Calculated properties

When one Ar atom in amorphous sp²-BN (at one cell's bottleneck, in a ring of 8 B and 8 N atoms, centred 1.28 Å from the nearest atom of the undisturbed glass, closest contact Ar to B 2.43 Å) is calculated with transition-state theory on r2SCAN+rVV10 (remark: not checked against measurements; the glass is a bond-switching model; bonds of the glass change; uncertain by an order of magnitude or more; a real film may be far more permeable), the log10 of that cell's dilute-gas permeability in mol/(m s Pa) at 25 °C is -72.2, the log10 of that cell's dilute-gas permeability in mol/(m s Pa) at 200 °C is -50.7 and the log10 of that cell's dilute-gas permeability in mol/(m s Pa) at 400 °C is -39.8. When one H2 molecule in TiO2 (amorphous) is calculated with transition-state theory on r2SCAN+rVV10 (remark: not checked against measurements; a learned potential made the glass; for the intact gas, which may also react with the glass; uncertain by an order of magnitude or more; a real film may be far more permeable; in some cells a lower path may be missing), the log10 of the permeation coefficient in mol/(m·s·Pa) (low-pressure limit, 25 °C, median of 5 cells) is -40.3, the log10 of the permeation coefficient in mol/(m·s·Pa) (low-pressure limit, 200 °C, median of 5 cells) is -30.4 and the log10 of the permeation coefficient in mol/(m·s·Pa) (low-pressure limit, 400 °C, median of 5 cells) is -25.5. When one NH3 molecule in densified a-SiO2 is calculated with transition-state theory on PBE0-D3(BJ) on r2SCAN+rVV10 geometries (remark: not checked against measurements; the glass is a bond-switching model; uncertain by an order of magnitude or more; a real film may be far more permeable; in some cells a lower path may be missing, or one of the path's saddles is unconfirmed, so the barrier may be too low), the log10 of the permeation coefficient in mol/(m·s·Pa) (low-pressure limit, 200 °C, median of 5 cells) is -28.0, the log10 of the permeation coefficient in mol/(m·s·Pa) (low-pressure limit, 400 °C, median of 5 cells) is -24.5 and the log10 of the permeation coefficient in mol/(m·s·Pa) (low-pressure limit, 900 °C, median of 5 cells) is -20.9. When one NH3 molecule in hydrogenated amorphous carbon (a-C:H) with 36% H (modelled as C96H54) (at one cell's bottleneck, in a ring of 27 C atoms, centred 1.45 Å from the nearest atom of the undisturbed glass, closest contact H to H 1.68 Å) is calculated with transition-state theory on r2SCAN+rVV10 (remark: not checked against measurements; the glass is a bond-switching model; for the intact gas, which may also react with the glass; uncertain by an order of magnitude or more; a real film may be far more permeable), the log10 of that cell's dilute-gas permeability in mol/(m s Pa) at 200 °C is -32.8 and the log10 of that cell's dilute-gas permeability in mol/(m s Pa) at 400 °C is -27.6. We ran transition-state theory on r2SCAN on r2SCAN+rVV10 geometries on one NH3 molecule in hydrogenated amorphous silicon carbonitride (a-SiCN:H, 21 at.% H, Si46N32C26H28 cell) (remark: not checked against measurements; the glass is a bond-switching model; for the intact gas, which may also react with the glass; uncertain by an order of magnitude or more; a real film may be far more permeable; in some cells one of the path's saddles is unconfirmed, so the barrier may be too low, or a lower path may be missing, or counted from a lower form of the glass) and found that its log10 of the permeation coefficient in mol/(m·s·Pa) (low-pressure limit, 200 °C, median of 5 cells) is -40.0 and its log10 of the permeation coefficient in mol/(m·s·Pa) (low-pressure limit, 400 °C, median of 5 cells) is -32.9. When one HCl molecule in organosilicate glass (SiCOH) with CH3/Si = 1/3 (Si30C10O55H30 model) (at one cell's bottleneck, centred 1.48 Å from the nearest atom of the undisturbed glass, closest contact H to H 1.78 Å) is calculated with transition-state theory on r2SCAN+rVV10 (remark: not checked against measurements; the glass is a bond-switching model; may hold only below about 10^5 Pa; the top is approximate, as no saddle converged; uncertain by an order of magnitude or more; a real film may be far more permeable), the log10 of that cell's dilute-gas permeability in mol/(m s Pa) at 25 °C is -14.8. When one CO2 molecule in amorphous SiOCN with 11% H (modelled as Si40O40N18C10H14) is calculated with transition-state theory on rev-vdW-DF2 on r2SCAN+rVV10 geometries (remark: not checked against measurements; the glass is a bond-switching model; for the intact gas, which may also react with the glass; uncertain by an order of magnitude or more; a real film may be far more permeable), the log10 of the permeation coefficient in mol/(m·s·Pa) (low-pressure limit, 200 °C, median of 5 cells) is -24.4 and the log10 of the permeation coefficient in mol/(m·s·Pa) (low-pressure limit, 400 °C, median of 5 cells) is -21.7. When one H2O molecule in hydrogenated amorphous silicon carbonitride (SiCN:H) with 39% H (modelled as Si36N22C28H54) (at one cell's bottleneck, centred 1.94 Å from the nearest atom of the undisturbed glass, closest contact H to H 1.90 Å) is calculated with transition-state theory on r2SCAN+rVV10 (remark: not checked against measurements; the glass is a bond-switching model; may hold only below about 10^3 Pa; for the intact gas, which may also react with the glass; uncertain by an order of magnitude or more; a real film may be far more permeable), the log10 of that cell's dilute-gas permeability in mol/(m s Pa) at 25 °C is -15.9. When one H2 molecule in Al2SiO5 (amorphous) is calculated with transition-state theory on rev-vdW-DF2 on r2SCAN+rVV10 geometries (remark: not checked against measurements; a learned potential made the glass; uncertain by an order of magnitude or more; a real film may be far more permeable), the log10 of the permeation coefficient in mol/(m·s·Pa) (low-pressure limit, 25 °C, median of 5 cells) is -36.4, the log10 of the permeation coefficient in mol/(m·s·Pa) (low-pressure limit, 200 °C, median of 5 cells) is -27.8, the log10 of the permeation coefficient in mol/(m·s·Pa) (low-pressure limit, 400 °C, median of 5 cells) is -23.5 and the log10 of the permeation coefficient in mol/(m·s·Pa) (low-pressure limit, 900 °C, median of 5 cells) is -19.0. We ran transition-state theory on r2SCAN+rVV10 on one He atom in HfO2 (amorphous) (at one cell's bottleneck, in a ring of 4 Hf and 4 O atoms, centred 1.2 Å from the nearest atom of the undisturbed glass, closest contact He to Hf 2.06 Å) (remark: not checked against measurements; a learned potential made the glass; bonds of the glass change; uncertain by an order of magnitude or more; a real film may be far more permeable) and found that its log10 of that cell's dilute-gas permeability in mol/(m s Pa) at 25 °C is -47.5, its log10 of that cell's dilute-gas permeability in mol/(m s Pa) at 200 °C is -34.9 and its log10 of that cell's dilute-gas permeability in mol/(m s Pa) at 400 °C is -28.6. We ran transition-state theory on r2SCAN+rVV10 on one CO2 molecule in hydrogen-free silicon oxycarbide glass with 9 atomic percent carbon (simulated as Si42C10O64) (at one cell's bottleneck, centred 2.83 Å from the nearest atom of the undisturbed glass, closest contact C to O 2.84 Å) (remark: not checked against measurements; the glass is a bond-switching model; may hold only below about 10^3 Pa; for the intact gas, which may also react with the glass; one of the path's saddles is unconfirmed, so the barrier may be too low; uncertain by an order of magnitude or more; a real film may be far more permeable) and found that its log10 of that cell's dilute-gas permeability in mol/(m s Pa) at 25 °C is -10.6. We ran transition-state theory on PBE0-D3(BJ) on r2SCAN+rVV10 geometries on one NO molecule in amorphous Si4O5N2 (remark: not checked against measurements; a learned potential made the glass; the search can miss sites where the gas takes an electron or reacts; uncertain by an order of magnitude or more; a real film may be far more permeable) and found that its log10 of the permeation coefficient in mol/(m·s·Pa) (low-pressure limit, 25 °C, median of 5 cells) is -41.3, its log10 of the permeation coefficient in mol/(m·s·Pa) (low-pressure limit, 200 °C, median of 5 cells) is -31.8, its log10 of the permeation coefficient in mol/(m·s·Pa) (low-pressure limit, 400 °C, median of 5 cells) is -26.9 and its log10 of the permeation coefficient in mol/(m·s·Pa) (low-pressure limit, 900 °C, median of 5 cells) is -21.8. We ran transition-state theory on r2SCAN+rVV10 on one HF molecule in fluorinated silica glass (SiOF) at 7 at.% F (simulated as Si36F8O68) (at one cell's bottleneck, in a ring of 13 Si and 13 O atoms, centred 2.34 Å from the nearest atom of the undisturbed glass, closest contact H to O 1.80 Å) (remark: not checked against measurements; the glass is a bond-switching model; may hold only below about 10^4 Pa; uncertain by an order of magnitude or more; a real film may be far more permeable) and found that its log10 of that cell's dilute-gas permeability in mol/(m s Pa) at 25 °C is -11.5. When one H2O molecule in amorphous Si44N62H26 (a model of SiN:H at 20 at.% H concentration) (at one cell's bottleneck, centred 0.62 Å from the nearest atom of the undisturbed glass, closest contact H to H 1.40 Å) is calculated with transition-state theory on r2SCAN+rVV10 (remark: not checked against measurements; the glass is a bond-switching model; for the intact gas, which may also react with the glass; uncertain by an order of magnitude or more; a real film may be far more permeable), the log10 of that cell's dilute-gas permeability in mol/(m s Pa) at 200 °C is -33.4 and the log10 of that cell's dilute-gas permeability in mol/(m s Pa) at 400 °C is -28.0. We ran transition-state theory on rev-vdW-DF2 on r2SCAN+rVV10 geometries on one HF molecule in organosilicate glass (SiCOH) with one methyl group to each Si (modelled as Si22C22O33H66) (remark: not checked against measurements; the glass is a bond-switching model; uncertain by an order of magnitude or more; a real film may be far more permeable; in some cells a lower path may be missing, or one of the path's saddles is unconfirmed, so the barrier may be too low, or the top is approximate, as no saddle converged) and found that its log10 of the permeation coefficient in mol/(m·s·Pa) (low-pressure limit, 200 °C, median of 5 cells) is -14.5 and its log10 of the permeation coefficient in mol/(m·s·Pa) (low-pressure limit, 400 °C, median of 5 cells) is -14.4. We ran transition-state theory on rev-vdW-DF2 on r2SCAN+rVV10 geometries on one NH3 molecule in amorphous SiBCN with 8% H (modelled as Si28B24N54C8H10) (remark: not checked against measurements; the glass is a bond-switching model; may hold only below about 10^-8 Pa; for the intact gas, which may also react with the glass; uncertain by an order of magnitude or more; a real film may be far more permeable; in some cells the gas only turns or shifts at the saddle, or the barrier is only a lower bound for its path, or a lower path may be missing, or counted from a lower form of the glass) and found that its log10 of the permeation coefficient in mol/(m·s·Pa) (low-pressure limit, 25 °C, median of 5 cells) is -29.1. We ran transition-state theory on r2SCAN+rVV10 on one triplet O2 molecule in B/P co-doped amorphous silica (3 B and 2 P per 14 Si, Si28B6P4O75 supercell) (at one cell's bottleneck, in a ring of 7 Si, 1 B, 3 P and 11 O atoms, centred 2.42 Å from the nearest atom of the undisturbed glass, closest contact O to O 2.57 Å) (remark: not checked against measurements; the glass is a bond-switching model; the search can miss sites where the gas takes an electron or reacts; uncertain by an order of magnitude or more; a real film may be far more permeable) and found that its log10 of that cell's dilute-gas permeability in mol/(m s Pa) at 25 °C is -20.4, its log10 of that cell's dilute-gas permeability in mol/(m s Pa) at 200 °C is -18.3, its log10 of that cell's dilute-gas permeability in mol/(m s Pa) at 400 °C is -17.2 and its log10 of that cell's dilute-gas permeability in mol/(m s Pa) at 900 °C is -15.9. When one HF molecule in hydrogenated amorphous SiC with 42 atomic percent hydrogen (simulated as Si40C44H60) is calculated with transition-state theory on rev-vdW-DF2 on r2SCAN+rVV10 geometries (remark: not checked against measurements; the glass is a bond-switching model; uncertain by an order of magnitude or more; a real film may be far more permeable), the log10 of the permeation coefficient in mol/(m·s·Pa) (low-pressure limit, 200 °C, median of 5 cells) is -24.0 and the log10 of the permeation coefficient in mol/(m·s·Pa) (low-pressure limit, 400 °C, median of 5 cells) is -21.2. We ran transition-state theory on PBE0-D3(BJ) on r2SCAN+rVV10 geometries on one triplet O2 molecule in a-Si:H with C_H = 10 at.% (simulation cell: H12Si108) (remark: not checked against measurements; a learned potential made the glass; the search can miss sites where the gas takes an electron or reacts; for the intact gas, which may also react with the glass; may be too low, as a cell with no path isn't counted; uncertain by an order of magnitude or more; a real film may be far more permeable; in some cells the gas reacts beyond the saddle, or another electronic state may be lower) and found that its log10 of the permeability in mol/(m s Pa) (dilute gas, 25 °C, median from one cell) is -39.4, its log10 of the permeability in mol/(m s Pa) (dilute gas, 200 °C, median from one cell) is -30.4 and its log10 of the permeability in mol/(m s Pa) (dilute gas, 400 °C, median from one cell) is -25.8. When one He atom in amorphous Si3N4 is calculated with transition-state theory on rev-vdW-DF2 on r2SCAN+rVV10 geometries (remark: not checked against measurements; a learned potential made the glass; uncertain by an order of magnitude or more; a real film may be far more permeable), the log10 of the permeation coefficient in mol/(m·s·Pa) (low-pressure limit, 25 °C, median of 5 cells) is -52.5, the log10 of the permeation coefficient in mol/(m·s·Pa) (low-pressure limit, 200 °C, median of 5 cells) is -38.1, the log10 of the permeation coefficient in mol/(m·s·Pa) (low-pressure limit, 400 °C, median of 5 cells) is -30.8 and the log10 of the permeation coefficient in mol/(m·s·Pa) (low-pressure limit, 900 °C, median of 5 cells) is -23.5. When one Xe atom in Si32C16O48H32 model of organosilicate glass (SiCOH) in which one bridge in four is CH2 (at one cell's bottleneck, in a ring of 10 Si, 3 C and 7 O atoms, centred 1.27 Å from the nearest atom of the undisturbed glass, closest contact Xe to H 2.57 Å) is calculated with transition-state theory on r2SCAN+rVV10 (remark: not checked against measurements; the glass is a bond-switching model; uncertain by an order of magnitude or more; a real film may be far more permeable), the log10 of that cell's dilute-gas permeability in mol/(m s Pa) at 200 °C is -35.5 and the log10 of that cell's dilute-gas permeability in mol/(m s Pa) at 400 °C is -29.2. When one H2 molecule in Ga2O3 (amorphous) is calculated with transition-state theory on r2SCAN+rVV10 (remark: not checked against measurements; a learned potential made the glass; for the intact gas, which may also react with the glass; uncertain by an order of magnitude or more; a real film may be far more permeable), the log10 of the permeation coefficient in mol/(m·s·Pa) (low-pressure limit, 25 °C, median of 5 cells) is -46.1, the log10 of the permeation coefficient in mol/(m·s·Pa) (low-pressure limit, 200 °C, median of 5 cells) is -34.1 and the log10 of the permeation coefficient in mol/(m·s·Pa) (low-pressure limit, 400 °C, median of 5 cells) is -28.0. When one H2 molecule in amorphous HfSiO4 (at one cell's bottleneck, in a ring of 4 Hf, 2 Si and 6 O atoms, centred 2 Å from the nearest atom of the undisturbed glass, closest contact H to O 2.10 Å) is calculated with transition-state theory on r2SCAN+rVV10 (remark: not checked against measurements; a learned potential made the glass; uncertain by an order of magnitude or more; a real film may be far more permeable), the log10 of that cell's dilute-gas permeability in mol/(m s Pa) at 25 °C is -21.5, the log10 of that cell's dilute-gas permeability in mol/(m s Pa) at 200 °C is -18.4, the log10 of that cell's dilute-gas permeability in mol/(m s Pa) at 400 °C is -16.8 and the log10 of that cell's dilute-gas permeability in mol/(m s Pa) at 900 °C is -15.0. When one Ne atom in AlN (amorphous) (at one cell's bottleneck, in a ring of 4 Al and 4 N atoms, centred 1.66 Å from the nearest atom of the undisturbed glass, closest contact Ne to Al 2.02 Å) is calculated with transition-state theory on r2SCAN+rVV10 (remark: not checked against measurements; a learned potential made the glass; bonds of the glass change; uncertain by an order of magnitude or more; a real film may be far more permeable), the log10 of that cell's dilute-gas permeability in mol/(m s Pa) at 25 °C is -84.2, the log10 of that cell's dilute-gas permeability in mol/(m s Pa) at 200 °C is -58.4 and the log10 of that cell's dilute-gas permeability in mol/(m s Pa) at 400 °C is -45.3.